formula; system; functional; remark; result
(101) surface of α-cristobalite SiO2 with 4.9 Q³ silanols/nm²; band of the bend of OH bonded to Ge (one mode per cell) at the reacting site before the step Ge-O-H* + Hf(NMe2)4 → Ge-O-Hf(NMe2)3* + HNMe2 (earlier: GeCl4 binds at O-H and loses Cl as HCl, then H2O replaces the grafted group's Cl with OH, releasing HCl (three times)), supercell cross-section 1.6 nm²; PBEsol; not checked against measurements; IR intensity per cell with the field normal to the surface 3.9 km/mol
hydroxylated monoclinic HfO2(-111), with 2.3 terminal OH and 2.3 bridging OH per nm²; band of the bend of OH bonded to Hf (one mode per cell) at the reacting site before the step O-H* + SiCl4 → O-SiCl3* + HCl, 1.3 nm² cell; r2SCAN+rVV10; not checked against measurements; IR intensity per cell with the field normal to the surface 23 km/mol
hydroxyl-terminated α-Al2O3(0001) (15.3 μ-OH/nm²); "band of the O-H stretch of weakly hydrogen-bonded OH bonded to two Al (the lower in wavenumber of 2 such; one mode per cell) at the reacting site before the step O-SiMe3* + ZnEt2 → O-ZnEt* + SiMe3Et (earlier: SiMe3(NMe2) binds at O-H and loses NMe2 as HNMe2), supercell cross-section 1.4 nm²"; PBEsol; not checked against measurements; IR intensity per cell with the field normal to the surface 49 km/mol
clean Si(001)-2×1; band of the Sn-H stretch of SnH bonded to three Si (one mode per cell) at the reacting site after the step AsH3(g) → AsH2* + H* (at the two atoms of one dimer (bare Si and bare Sn)), 2.4 nm² cell; r2SCAN+rVV10; "not checked against measurements; the product may have lower forms"; IR intensity per cell with the field normal to the surface 33 km/mol
bare Mo(110) surface; band of the antisymmetric deformation of CH3 bonded to C (one mode per cell) at the reacting site before the step Et* + H* → C2H6 (earlier: C2H6 dissociates at a bond to H), supercell cross-section 1.1 nm²; PBEsol; not checked against measurements; IR intensity per cell with the field normal to the surface 0.1 km/mol
uncovered AlN(10-10); "band of the symmetric N-C stretch of CH3 bonded to N (the lower in wavenumber of 2 such; one mode per cell) at the reacting site after the step Hf(NMe2)4 → Hf(NMe2)3* + NMe2*, supercell cross-section 0.9 nm²"; HSE06-D3(BJ); "not checked against measurements; this method's intensities are noisy here, and weak ones by twofold or more; the product may have lower forms"; IR intensity per cell with the field normal to the surface 2.7 km/mol
InGaZnO4 (amorphous, surface OH: 6.9 nm⁻²); "band of the rock of CH3 bonded to Sn (the lower in wavenumber of 2 such; 2 modes per cell) at the reacting site after the step O-SnMe3* + H2O → O-SnMe2(OH)* + CH4 (earlier: SnMe4 binds at O-H and loses Me as CH4), supercell cross-section 1.2 nm²"; rev-vdW-DF2; "not checked against measurements; one small patch, and a learned potential made the glass; the product may have lower forms"; IR intensity per cell with the field normal to the surface 5.6 km/mol
GaN(0001) with H2O on one quarter of the topmost Ga atoms and OH on all the others; "band of the O-H stretch of weakly hydrogen-bonded OH bonded to Ga (the higher in wavenumber of 2 such; one mode per cell), supercell cross-section 1.0 nm²"; PBEsol; "not checked against measurements; the slab has an unscreened polarization field; another conformer than in r2SCAN+rVV10; rough, from few k-points"; per-cell infrared absorption intensity summed over x and y in the surface plane 81 km/mol
bare Ru(0001) surface; "band of the rock of CH3 bonded to Ga (the lower in wavenumber of 2 such; 3 modes per cell) at the reacting site after the step GaMe3 → GaMe2* + Me*, supercell cross-section 1.0 nm²"; rev-vdW-DF2; "not checked against measurements; the product may have lower forms"; IR intensity per cell with the field normal to the surface 0.4 km/mol
(0001)-oriented β-Si3N4 with 6.0 NH2 and 6.0 NH surface species per nm²; "band of the scissor of NH2 bonded to Hf and Si (mixed with the scissor of NH2 bonded to Hf; 3 modes per cell) at the reacting site after the step N-HfCl2(NH2)* + NH3 → N-HfCl(NH2)2* + HCl (earlier: HfCl4 binds at N-H and loses Cl as HCl, then NH3 replaces the grafted group's Cl with NH2, releasing HCl), supercell cross-section 1.5 nm²"; PBEsol; "not checked against measurements; the product may have lower forms; rough, from few k-points"; per-cell infrared absorption intensity summed over x and y in the surface plane 24 km/mol
hydroxylated hexagonal La2O3(0001), with 10.0 OH per nm²; "band of the bend of OH bonded to three La (the 3rd highest in wavenumber of 4 such; 3 modes per cell) at the reacting site after the step O-H* + O-HfCl3* → (O)2HfCl2* + HCl (earlier: HfCl4 binds at O-H and loses Cl as HCl), 1.2 nm² cell"; rev-vdW-DF2; "not checked against measurements; one of several forms of this termination; the product may have lower forms; less sure, as it couples to atoms that were held"; IR intensity per cell with the field normal to the surface 1.0 km/mol